Computed values

Task: estimate the r²SCAN+rVV10 result for a shorted metal-ferroelectric-metal structure of Pca2_1 ZrO$_{2}$(001) with Mo(110) as top and bottom electrodes (8 cation planes thick, bcc Mo strained to fit the film, abrupt single-domain model, polarization counted from cubic fluorite, with 1/2 F added for each outermost cation at its top interface, polarized toward the top interface) (remark: not checked against measurements).
Answer: out-of-plane polarization change ΔP$_{z}$ from cubic fluorite to the film-center structure at zero field 54.8 μC/cm2, electric displacement field (D) at the film midplane 55.1 μC/cm2, mid-film ε$_{⊥}$ (vs. bulk clamped to the film's in-plane lattice) -0.1 % and mean out-of-plane polar shift between the cation and anion sublattices in the bulk 0.29 angstrom

Task: estimate the r²SCAN+rVV10 result for a short-circuited TiN(111)/Hf$_{0.5}$Zr$_{0.5}$O$_{2}$(001)/TiN(111) capacitor with a polar Pca2_1 film and Ti-terminated electrodes (8 cation planes thick, ordered alloy, rock-salt TiN strained to fit the film, single domain, polarization counted from cubic fluorite, with Ge in place of all the outermost cations at its top interface, polarized toward the top interface) (remark: not checked against measurements; an interface reacted).
Answer: out-of-plane polarization change ΔP$_{z}$ from cubic fluorite to the film-center structure at zero field 60.6 μC/cm2, electric displacement field (D) at the film midplane 62.4 μC/cm2 and mid-film ε$_{⊥}$ (vs. bulk clamped to the film's in-plane lattice) -0.4 %

Task: estimate the r²SCAN+rVV10 result for a short-circuited RuO$_{2}$(100)/Hf$_{0.5}$Zr$_{0.5}$O$_{2}$(001)/RuO$_{2}$(100) capacitor with a polar Pca2_1 film and O-terminated electrodes (8 cation planes thick, ordered alloy, rutile RuO2 strained to fit the film, abrupt single-domain model, polarization counted from cubic fluorite, with 1/2 O added and 1/2 H added for each outermost cation at its top interface, polarized away from the top interface) (remark: not checked against measurements; the film became distorted at an interface).
Answer: out-of-plane polarization change ΔP$_{z}$ from cubic fluorite to the film-center structure at zero field 33.0 μC/cm2, mid-film ε$_{⊥}$ (vs. bulk clamped to the film's in-plane lattice) 0.5 % and mean out-of-plane polar shift between the cation and anion sublattices in the bulk 0.29 angstrom

Task: estimate the r²SCAN+rVV10 result for a shorted metal-ferroelectric-metal structure of Pca2_1 ZrO$_{2}$(001) with W(110) as top and bottom electrodes (8 cation planes thick, bcc W strained to fit the film, abrupt single-domain model, polarization counted from cubic fluorite, with 1/2 O removed and 1/2 F added for each outermost cation at its top interface, polarized toward the top interface) (remark: not checked against measurements).
Answer: out-of-plane polarization change ΔP$_{z}$ from cubic fluorite to the film-center structure at zero field 53.4 μC/cm2, electric displacement field (D) at the film midplane 53.3 μC/cm2, mid-film ε$_{⊥}$ (vs. bulk clamped to the film's in-plane lattice) -0.1 % and mean out-of-plane polar shift between the cation and anion sublattices in the bulk 0.29 angstrom

Task: estimate the r²SCAN+rVV10 result for a shorted capacitor of tetragonal (P4mm) PbTiO3 (001) between Pt(001) electrodes (17 cation planes thick, ending in TiO2, fcc Pt strained to fit the film, abrupt single-domain model, with Al in place of all the outermost cations at its top interface, polarized toward the top interface) (remark: not checked against measurements; carriers spilled into the film in r2SCAN+rVV10, so barriers and fields reflect a pinned band edge, not the interface).
Answer: normal component of the zero-field polarisation for the structure at the film's mid-thickness 79.2 μC/cm2 and electric displacement field (D) at the film midplane 77.5 μC/cm2

Q: What does r²SCAN+rVV10 give for a shorted capacitor of wurtzite AlN (0001) between Pt(111) electrodes (8 cation planes thick, fcc Pt strained to fit the film, single domain, with 1/3 F added for each outermost cation at its top interface, polarized away from the top interface) (remark: not checked against measurements; an interface reacted)?
A: The out-of-plane zero-field polarization of the structure at the film center, relative to the layered hexagonal phase is 136.4 μC/cm2, the electric displacement field (D) at the film midplane is 137.5 μC/cm2 and the mid-film ε$_{⊥}$ (vs. bulk clamped to the film's in-plane lattice) is 0.1 %.

Q: What does r²SCAN+rVV10 give for a shorted capacitor of wurtzite Al0.67Sc0.33N (0001) on Ti-ended TiN(111) and under W(110) (8 cation planes thick, ordered alloy with zigzag chains of the rarer cation, rock-salt TiN and bcc W strained to fit the film, abrupt single-domain model, polarized toward the top interface) (remark: not checked against measurements; the bottom electrode is strained by up to 5.6%)?
A: The out-of-plane zero-field polarization of the structure at the film center, relative to the layered hexagonal phase is 111.4 μC/cm2, the electric displacement field (D) at the film midplane is 113.8 μC/cm2 and the mid-film ε$_{⊥}$ (vs. bulk clamped to the film's in-plane lattice) is 0.7 %.

Q: What does r²SCAN+rVV10 give for a wurtzite Al$_{0.67}$Sc$_{0.33}$N(0001) film sandwiched between Ti-terminated TiN(111) electrodes under short-circuit conditions (8 cation planes thick, ordered alloy with zigzag chains of the rarer cation, rock-salt TiN strained to fit the film, single domain, with Y in place of all the outermost cations at its top interface, polarized away from the top interface) (remark: not checked against measurements; the electrode is strained by up to 5.6%; carriers spilled into the film in r2SCAN+rVV10, so barriers and fields reflect a pinned band edge, not the interface)?
A: The out-of-plane zero-field polarization of the structure at the film center, relative to the layered hexagonal phase is 118.4 μC/cm2 and the electric displacement field (D) at the film midplane is 126.0 μC/cm2.